r2SCAN+U run on FeO6Sr2Zr (P4/mmm, tetragonal) finished: N(E_F) = 0.062 per eV per atom
DFT (r2SCAN) run on B6Nb4V (Cmmm, orthorhombic) finished: N(E_F) = 0.32 per eV per atom
DFT (r2SCAN) run on Ca2In2NSr2 (I4_1/amd, tetragonal) finished: N(E_F) = 0.31 per eV per atom
DFT (r2SCAN) run on Al6GaMg (Amm2, orthorhombic) finished: N(E_F) = 0.33 per eV per atom
DFT (r2SCAN) run on AlRu5Si2Y2 (P4/mbm, tetragonal) finished: N(E_F) = 0.57 per eV per atom
DFT (r2SCAN) run on Ag3PdTi8 (P4/mmm, tetragonal) finished: N(E_F) = 0.54 per eV per atom
DFT (r2SCAN) run on Co3TiZr2 (Imma, orthorhombic) finished: N(E_F) = 0.55 per eV per atom
DFT (r2SCAN) run on Ba5In3Ga2Sn (P-6m2) finished: N(E_F) = 0.28 per eV per atom
DFT (r2SCAN) run on Ca2GaPd2 (Immm, orthorhombic) finished: N(E_F) = 0.43 per eV per atom
DFT (r2SCAN) run on Fe3PtTi4 (P4/mmm, tetragonal) finished: N(E_F) = 0.55 per eV per atom
DFT (r2SCAN) run on In2Pd9Sb (P4/mmm, tetragonal) finished: N(E_F) = 0.53 per eV per atom
DFT (r2SCAN) run on VAgAu2 (P4/mmm) finished: N(E_F) = 0.41 per eV per atom
r2SCAN+rVV10 run on La6Sn2BiTe3 (C2/m) finished: N(E_F) = 0.25 per eV per atom
DFT (r2SCAN) run on Cr2NiRh9 (P4/mmm, tetragonal) finished: N(E_F) = 0.91 per eV per atom
DFT (r2SCAN) run on BiFeSe (Pbca) finished: N(E_F) = 0.53 per eV per atom
DFT (r2SCAN) run on CoGaTi (P-62m, hexagonal) finished: N(E_F) = 0.51 per eV per atom